Calculated properties

## a-HfO₂ with 6.7 F/nm², (dimethylamino)trimethylsilane adsorbed, 1.19 nm² supercell
r²SCAN+rVV10 results
remark: one patch of a glass that a learned potential made; the slab has a lower form
shortest distance from the molecule's N to the surface's Hf: 2.53 Å
elongation of the molecule's most stretched Si-N bond on adsorption: 5 %
net Bader charge of the adsorbed molecule: 0.07 e